[vdW-DF-cx] MgRuPtIn (P4/mmm) (remark: doubtful: it includes the strain energy of another functional's geometry): formation energy per atom = -0.24 eV atom⁻¹
[SevenNet-l3i5 (machine-learned potential)] Ni₃Co₃FeMn (#66): GH = 90.45 GPa, isotropic Young's modulus in the Voigt–Reuss–Hill (VRH) scheme = 234.8 GPa, highest phonon frequency at q = 0 for the cell used in the calculation = 309.0 1/cm, relative energy E_rel (reference: C2/m ordering) = -15.53 meV per atom, VRH Poisson's ratio = 0.298, polycrystalline longitudinal elastic wave velocity vl = 5.967 km s⁻¹